DFT results

Within r²SCAN, Ti2Rh6B (Fm-3m) is found to have a L* value of 83, a CIELAB a* of 1, a b* of -6 and a CIE 1976 a,b chroma of 6.
Pd8Ge (No. 139) was studied in r²SCAN, where its ωp equals 4.99 eV, its √⟨v_F²⟩ equals 3.35 ×10⁵ m/s, its electrical resistivity times electron MFP equals 8.04 ×10⁻¹⁶ Ω m², its lowest plasma frequency ωp equals 4.77 eV, its largest intraband plasma frequency equals 5.39 eV and its ρλ product along the best axis equals 7.03 ×10⁻¹⁶ Ω m².